Computed values

Task: estimate the DFT-r2SCAN result for Ge1 Hf1 V1 (I4/mmm, No. 139).
Answer: majority-minus-minority spin polarisation of the current 0.0 %, lowest intraband plasma frequency over all polarization directions 1.46 eV, largest principal plasma frequency 3.82 eV, product of bulk resistivity and electron mean free path 22.4 10⁻¹⁶ Ω m², product of bulk resistivity and mean free path along the most favourable axis 16.4 10⁻¹⁶ Ω m² and worst-axis ρλ product 82.4 10⁻¹⁶ Ω m²